First-principles data

Formula	Symmetry	Case	Method	Remark	Result
Ag2Al2Sr(110) surface	No. 129	6.6 Å film	r²SCAN	doubtful	DOS near EF (about ±0.2 eV) 0.476 states/eV per atom
MgPt2SrTi	No. 119	-	r²SCAN	-	DOS near EF (about ±0.2 eV) 0.794 states/eV per atom
Zr3RuRh2	P-3m1	(10-10) surface, 4.0 Å film	r²SCAN+rVV10+SOC	-	DOS near EF (about ±0.2 eV) 0.811 states/eV per atom
Rh3Pd	P4/mmm	(110) surface, 7.6 Å film	BLYP	doubtful	DOS near EF (about ±0.2 eV) 1.874 states/eV per atom
IrNb5Rh4(110) surface	No. 123	6.0 Å film	HSE06	-	DOS near EF (about ±0.2 eV) 0.705 states/eV per atom
C4NZr5(010) surface	No. 71	4.6 Å film	r²SCAN	-	DOS near EF (about ±0.2 eV) 0.277 states/eV per atom
Rh2SnY3	-	(101) thin film, about 10 Å thick (on the ordered crystal's own axes), with Co for the outermost Rh	r²SCAN	-	DOS near EF (about ±0.2 eV) 0.610 states/eV per atom
In2Ir	No. 140	-	GAM	-	DOS near EF (about ±0.2 eV) 0.457 states/eV per atom
SrRuGe3	I4mm	(100) surface, 6.6 Å film	r²SCAN+SOC	-	DOS near EF (about ±0.2 eV) 0.550 states/eV per atom
CoCuPt(100) surface	No. 107	4.0 Å film	HSE06	-	DOS near EF (about ±0.2 eV) 0.295 states/eV per atom; spin polarisation near the Fermi level -18.29 %; maximum spin magnetic moment on a single atom 2.432 Bohr magnetons
CuSiY(11-20) surface	No. 194	10.2 Å film	r²SCAN+D3(BJ)-ATM	-	DOS near EF (about ±0.2 eV) 0.357 states/eV per atom
CCrMoN(11-20) surface	No. 156	8.3 Å film	LDA	-	DOS near EF (about ±0.2 eV) 0.510 states/eV per atom